Calculated properties

crystal	symmetry	system	functional	B0 [GPa]
L10 GaNi2Fe	-	-	PET-OMat-S (machine-learned potential)	163
RuW	Pmma, orthorhombic	-	PET-OMat-S (machine-learned potential)	282
GdCsSeS	P2/m, monoclinic	-	SevenNet-l3i5+D3(BJ) (machine-learned potential)	37
Co2Fe2Cr3	Cm, monoclinic	-	PET-OMat-S (machine-learned potential)	170
K5PtCuO2	P4/mmm	on the lattice of K5PtAuO2	MACE-MPA-0 (machine-learned potential)	20
Cd2SeO	P-4m2, tetragonal	-	PBEsol	70
Sn2Co3Sb	P4/mmm, tetragonal	-	PET-OMat-S (machine-learned potential)	99
MgAu2Ga	Fm-3m	-	PBEsol	105
Pt4RhSc5	P4/mmm, tetragonal	-	PET-OMAD-S (machine-learned potential)	138
Ga4Mn3PdY2	P-4m2, tetragonal	-	PBEsol	96
ordered Cd0.5Hg0.5S0.5Se0.5	I-4m2, tetragonal	-	PET-OMat-S (machine-learned potential)	47
Ti3S5Te	P31m	-	rev-vdW-DF2	34
InPd2Hf	P4/mmm, tetragonal	-	PET-OMat-S (machine-learned potential)	132
V4WTa5	P4/mmm, tetragonal	-	MACE-MPA-0 (machine-learned potential)	195
SnGa2Sr3Ge	Imm2, orthorhombic	-	PET-OMat-S (machine-learned potential)	36
In6Sr4O12S	I-43m, cubic	-	SevenNet-l3i5 (machine-learned potential)	55
VMoPt14	Imm2	-	PET-OMat-S (machine-learned potential)	236
ordered In0.25Al0.75Sb0.25As0.75	P3m1, trigonal	constrained to the GaAl3SbAs3 lattice	r2SCAN	82
GaYH6	Fm-3m, cubic	-	r2SCAN	47
Co2PdPt2Mn	P4mm, tetragonal	-	SevenNet-l3i5 (machine-learned potential)	216
Ni2CoNb2Si4	P3m1, trigonal	-	PET-OMat-S (machine-learned potential)	155
BiBa3As4	Immm, orthorhombic	-	HSE06	41
Zn2BeSSe2	Imm2, orthorhombic	-	PET-OMAD-S (machine-learned potential)	71
C16H22Br6F2N2Pb	P-1, triclinic	-	SevenNet-l3i5+D3(BJ) (machine-learned potential)	13